Calculated properties

At the HSE06 on r2SCAN+rVV10 geometries level, a 5-layer stack of WSe2 in AbA CaC AbA CaC AbA stacking (sites lettered from the bottom, anions in capitals) (remark: not checked against measurements) shows a conduction band minimum relative to the vacuum above (at 0.56 of the way from Γ to K) of -3.617 eV, a share of the conduction band minimum on layer 1 from the bottom of 8 %, a share of the conduction band minimum on layer 2 from the bottom of 27 %, a share of the conduction band minimum on layer 3 from the bottom of 29 %, a share of the conduction band minimum on layer 4 from the bottom of 27 % and a share of the conduction band minimum on layer 5 from the bottom of 8 %.

At the HSE06 on r2SCAN+rVV10 geometries level, a 5-layer stack of GaSe in AbbA BccB CaaC AbbA BccB stacking (bottom-up stacking notation, uppercase anions) (remark: not checked against measurements) shows a conduction band minimum relative to the vacuum above (at Γ) of -3.656 eV, a share of the conduction band minimum on layer 1 from the bottom of 17 %, a share of the conduction band minimum on layer 2 from the bottom of 27 %, a share of the conduction band minimum on layer 3 from the bottom of 27 %, a share of the conduction band minimum on layer 4 from the bottom of 20 % and a share of the conduction band minimum on layer 5 from the bottom of 10 %.

At the HSE06 on r2SCAN+rVV10 geometries level, a 5-layer stack of BN in Ab Ca Bc Ca Ab stacking (sites lettered from the bottom, anions in capitals) (remark: not checked against measurements) shows a conduction band minimum relative to the vacuum above (at M) of -0.884 eV, a share of the conduction band minimum on layer 1 from the bottom of 16 %, a share of the conduction band minimum on layer 2 from the bottom of 22 %, a share of the conduction band minimum on layer 3 from the bottom of 24 %, a share of the conduction band minimum on layer 4 from the bottom of 22 % and a share of the conduction band minimum on layer 5 from the bottom of 16 %.

At the rev-vdW-DF2 with spin-orbit coupling level, a 5-layer stack of MoS2 in AbA CaC AcA BaB AbA stacking (bottom-up stacking notation, uppercase anions) (remark: not checked against measurements) shows a conduction band minimum relative to the vacuum above (at 0.53 of the way from Γ to K) of -4.568 eV, a share of the conduction band minimum on layer 1 from the bottom of 2 %, a share of the conduction band minimum on layer 2 from the bottom of 11 %, a share of the conduction band minimum on layer 3 from the bottom of 27 %, a share of the conduction band minimum on layer 4 from the bottom of 43 % and a share of the conduction band minimum on layer 5 from the bottom of 17 %.

According to rev-vdW-DF2 with spin-orbit coupling, a 5-layer stack of WS2 in AbA BaB AcA BaB AbA stacking (sites lettered from the bottom, anions in capitals) (remark: not checked against measurements) has a conduction band minimum relative to the vacuum above (at 0.53 of the way from Γ to K) of -4.364 eV, a share of the conduction band minimum on layer 1 from the bottom of 6 %, a share of the conduction band minimum on layer 2 from the bottom of 30 %, a share of the conduction band minimum on layer 3 from the bottom of 27 %, a share of the conduction band minimum on layer 4 from the bottom of 30 % and a share of the conduction band minimum on layer 5 from the bottom of 6 %.